At the PBEsol level, a neutral Al vacancy in Hf2PtAl2 (space group P4/mbm) (40-atom cell, from the pure elements) shows a formation energy E_f of 2.50 eV.